monoclinic NiV2O5 (No. 15) / r2SCAN+U / crystallographic density Dx 4.18 g/cm³ / energy relative to competing phases 47 meV per atom
triclinic NbWS5 (No. 1) / r2SCAN+rVV10 / crystallographic density Dx 5.31 g/cm³ / energy relative to competing phases 36 meV per atom / cohesive energy per atom 5.28 eV atom⁻¹
orthorhombic NbNiC (No. 51) / r²SCAN / calculated band gap 0.0 eV
Ti3P-type Ta3Si, no spin / r2SCAN+rVV10 / atomic volume 17 Å³/atom